{"compound": "a-HfO2 (6.7 OH/nm²)", "system": "surface Hf atom (bonded to 6 O, and to O of the adsorbate; 3.3 Å below the adsorbate-free surface's top heavy atom) beside intact adsorbed Si(OEt)4, surface coverage 0.84 nm⁻²", "method": "r²SCAN+rVV10", "remark": "one small patch, and a learned potential made the glass; a bond of the surface opens", "shortest Hf–O bond length [Å]": 1.98, "longest Hf-O bond distance [Å]": 2.39, "hafnium–oxygen bond distance to the adsorbate [Å]": 2.25}